Calculated properties

CuRu2Ti3 [P4/mmm], Cu-site Au (AuCu), 1 in 4
functional: optB88-vdW
density of states within about 0.4 eV of the Fermi level: 0.689 states/eV per atom

As4SSc6Se [C2]
functional: vdW-DF-cx
remark: doubtful: it includes the strain energy of another functional's geometry
energy of mixing from Sc3As2Se and Sc3As2S in the C2/c structure: 1.021 meV/atom

Al5As2Ga3P6 [Pm], neutral As on the P site (AsP) (site 1 of 6), 32-atom cell, from the pure elements
functional: r2SCAN+D3(BJ)
remark: doubtful: it includes the strain energy of another functional's geometry
formation energy: 0.22 eV

Al2GeO6Si [P31m]
functional: rSCAN
hole mass (harmonic mean over directions): 0.781 m_e
energy of mixing from AlGeO3 and AlSiO3 in the P-31m structure: -12.76 meV/atom

As5Ga6Sb [P31m], (10-10) surface, 18.2 Å film
functional: r²SCAN
ionization energy: 4.98 eV

Co2Nb2Rh [P4/mbm], (100) surface, 10.1 Å film
functional: SevenNet-0 (machine-learned potential)
surface energy: 2.02 J/m²

Sr2Pt3Sn [R-3m], La substituting for Sr, 1 in 8
functional: mTASK
density of states within about 0.4 eV of the Fermi level: 0.406 states/eV per atom

Hf5NbRu4 [P4/mmm], (101) surface, 12.6 Å film
functional: r²SCAN
surface energy: 2.81 J/m²